With HSE06 with spin–orbit coupling, we obtain for electrons in CdZnTe2 (space group Cm) a Seebeck coefficient (1e+18 cm⁻³ doping, 600 K) of -303 μV/K and a Seebeck coefficient (1e+19 cm⁻³ doping, 600 K) of -131 μV/K.

With DFT (r2SCAN), we obtain for InVO4 (space group Cmcm) a constant-volume specific heat capacity at 298 K of 0.477 J/(g K).

Calculations on TbIrSi3 (space group #107) with r2SCAN with spin–orbit coupling (remark: The undoped crystal's own electrons and holes change the coefficient by 10 μV/K or more up to 10²¹ per cm³ at 300 K, up to 10²¹ at 600 K and up to 10²¹ at 900 K, and the second set's often at heavier doping and lower temperature too. Those values hang on the overlap, and on giving electrons and holes the same relaxation time. In the DFT code and without spin-orbit coupling, HSE06 gives these bands no gap) yield an intrinsic carrier concentration at 300 K of 3.4e+21 cm⁻³, an intrinsic carrier concentration at 600 K of 3.4e+21 cm⁻³ and an intrinsic carrier concentration at 900 K of 3.5e+21 cm⁻³.

With DFT (r2SCAN), we obtain for Sc2TiO5 (space group #63) a frequency of the strongest IR mode of 405 1/cm, an infrared intensity IIR of the strongest IR-active phonon of 2391 km/mol, a total IR intensity of 10974 km/mol and a largest ωLO among the polar modes of 861 1/cm.